wurtzite gallium nitride [P63mc, no. 186], Cd_Ga–Sn_Ga center, charge +1, spin 1/2, about Cs symmetry, nucleus: Ga with 4 N at 1.94 to 1.95 Å, 4.35 Å from the atom with the most spin, mean of 2 alike / DD-PBE0 on HSE06 geometries / ⁶⁹Ga quadrupole coupling constant 2.81 MHz / Voronoi spin population of the atom 0.000 electrons